First-principles data

At the r2SCAN with HSE06 band edges level, the strontium self-interstitial (Sr_i) in orthorhombic O3SnSr (Pnma, orthorhombic) (in the growth environment that most promotes this defect) (remark: further charges may be stable) shows a ΔE_f(q = +2) with the Fermi energy at the VBM of 0.06 eV, a ΔE_f(q = +1) with the Fermi energy at the VBM of 3.51 eV and a ΔE_f(q = 0) with the Fermi energy at the VBM of 7.03 eV. At the r²SCAN level, the MnSe4Zr2 (201) surface (C2/m, monoclinic) (top layer Se, then Zr) shows a displacement of surface selenium atoms away from the middle of the slab of 0.04 angstrom.